Calculated properties

PBEsol predicts that neutral O_i in HfZrGe2O8 (space group I-4, #82) (24-atom simulation cell, with respect to the elemental phases) (remark: doubtful: it includes the strain energy of another functional's geometry) has a formation enthalpy of 1.74 eV.
SevenNet-l3i5 (machine-learned potential) predicts that neutral V_Li (site 1 of 2) in lithium tantalum niobium oxide (Li2TaNbO6) (space group R3, #146) (40-atom simulation cell, with respect to the elemental phases) has a formation enthalpy of 4.65 eV.
SevenNet-l3i5+D3(BJ) (machine-learned potential) predicts that neutral V_C (site 4 of 8) in zirconium tin carbide (ZrSnC2) (space group P3m1, #156) (48-atom simulation cell, with respect to the elemental phases) has a formation enthalpy of 1.38 eV.
LDA gives neutral Si_Ti (site 2 of 2) in zirconium titanium silicide (ZrTi3Si8) (space group C222, #21) (24-atom simulation cell, with respect to the elemental phases) (remark: doubtful: it includes the strain energy of another functional's geometry) a formation enthalpy of 4.19 eV.
WC gives a neutral Sr vacancy in SrZn2Sb2 (space group P-3m1) (30-atom cell, from the pure elements) (remark: doubtful: it includes the strain energy of another functional's geometry) a formation enthalpy of 3.52 eV.
SCAN predicts that a neutral C-on-Ge antisite in Si2CGe (space group R3m) (under +0.5% of biaxial strain in the (0001) plane (on the ordered crystal's own axes), 28-atom cell, from the pure elements) (remark: doubtful: it includes the strain energy of another functional's geometry) has a formation enthalpy of -0.80 eV.
PBEsol gives neutral V_Sb in LiSbS2 (space group C2/c, #15) (32-atom simulation cell, with respect to the elemental phases) a formation enthalpy of 1.45 eV.
PBE+D3 gives neutral V_Al in wurtzite AlAs (space group P63mc, #186) (in the aluminum-rich limit, using a cell of 72 atoms) (remark: doubtful: it includes the strain energy of another functional's geometry) a formation enthalpy of 3.83 eV.
PBEsol gives neutral V_N (next to 2 Hf and 4 Zr) in hafnium zirconium nitride (Hf3Zr2N5) (space group C2/m, #12) (30-atom simulation cell, with respect to the elemental phases) a formation enthalpy of 3.53 eV.
r2SCAN gives neutral Se_S (site 2 of 2) in Zn3S2Se (space group P21, #4) (24-atom simulation cell, with respect to the elemental phases) a formation enthalpy of 0.31 eV.
PET-OMAD-S (machine-learned potential) gives neutral V_Pt in orthorhombic PtSi (in the silicon-rich limit, using a cell of 32 atoms) a formation enthalpy of 0.48 eV.
PET-OMat-S (machine-learned potential) predicts that neutral V_Nb in Hf3Nb2CN4 (space group R-3m, #166) (40-atom simulation cell, with respect to the elemental phases) has a formation enthalpy of 1.99 eV.
r2SCAN+D3(BJ)-ATM gives a neutral Se vacancy in a sheet of Sn2S3Se (36-atom cell, from the pure elements) (remark: doubtful: it includes the strain energy of another functional's geometry) a formation enthalpy of 1.75 eV.
r2SCAN predicts that neutral V_O in cubic ReO3 (in the rhenium-rich limit, using a cell of 32 atoms) has a formation enthalpy of 2.12 eV.
rev-vdW-DF2 predicts that neutral H_i in Si-I (32-atom simulation cell, with respect to the elemental phases) (remark: doubtful: it includes the strain energy of another functional's geometry) has a formation enthalpy of 1.62 eV.
PBE gives a neutral Ag vacancy in AgAuO (space group Cmme) (24-atom cell, from the pure elements) (remark: doubtful: it includes the strain energy of another functional's geometry) a formation enthalpy of 0.27 eV.
MACE-MPA-0 (machine-learned potential) gives neutral V_Te in Ba2CuO2Te (space group P4/mmm, #123) (24-atom simulation cell, with respect to the elemental phases) a formation enthalpy of 1.64 eV.
PBEsol gives neutral Ge_Sn (site 2 of 3) in tin germanide (Sn5Ge7) (space group C2, #5) (in the tin-rich limit, using a cell of 24 atoms) (remark: doubtful: the reference from which the result counts may be unsound) a formation enthalpy of -0.09 eV.
optB88-vdW gives neutral V_Se (site 1 of 4) in NbMoS2Se2 (space group P3m1, #156) (36-atom simulation cell, with respect to the elemental phases) (remark: doubtful: it includes the strain energy of another functional's geometry) a formation enthalpy of 2.81 eV.
PBE+D3(BJ) predicts that a neutral O vacancy (site 1 of 3) in Sn3GeO8 (space group Cmmm) (48-atom cell, from the pure elements) (remark: doubtful: it includes the strain energy of another functional's geometry) has a formation enthalpy of 3.64 eV.
SevenNet-0 (machine-learned potential) predicts that neutral V_Si in cobalt nickel silicide (CoNi3Si8) (space group Fmmm, #69) (24-atom simulation cell, with respect to the elemental phases) has a formation enthalpy of 0.57 eV.
r2SCAN gives neutral V_W (next to 3 S and 3 Se) in W2SSe3 (space group P3m1, #156) (24-atom simulation cell, with respect to the elemental phases) (remark: doubtful: it includes the strain energy of another functional's geometry) a formation enthalpy of 5.39 eV.
r2SCAN predicts that a neutral Si vacancy (site 2 of 4) in ZrTiSi4 (space group Amm2) (30-atom cell, from the pure elements) has a formation enthalpy of 0.80 eV.
r2SCAN predicts that a neutral Mg vacancy in rutile MgF2 (space group P42/mnm) (24-atom cell, Mg-rich) (remark: doubtful: it includes the strain energy of another functional's geometry) has a formation enthalpy of 14.01 eV.